Calculated properties

Rh substituting for one Ti atom 1.0 Å beneath the Si-terminated (021) surface of C49-TiSi2 (a shortest, c intermediate, b longest axis) was studied in RPBE on rescaled rev-vdW-DF2 geometries (remark: the same calculation in rev-vdW-DF2 missed its lab check on pure metals; the real surface would probably be partly covered by its own adatoms), where its E_sub (Rh replacing Ti, solid Rh and Ti as references) equals 0.24 eV and its solute segregation energy (zero at the corresponding site 4.5 Å deep, negative where this site is more stable) equals -1.34 eV.